compound  functional  remark  site-to-site standard deviation of the energy difference between the OH configuration with two adjacent trapped electrons and the hydride configuration (q = -1) [eV]
H_i in a melt-quenched a-InGaZnO$_4$ model, dT/dt = -3 K/ps during the quench  DD-PBE0  a learned potential made the glass; not checked against measurements; some of its traps are shallow in r2SCAN, and may ionise in a larger cell  0.36
interstitial H in amorphous In-Ga-Zn oxide (In:Ga:Zn = 3:2:1)  HSE06 (relaxed in HSE06)  a learned potential made the glass; not checked against measurements; some of its traps are shallow in r2SCAN, and may ionise in a larger cell  0.45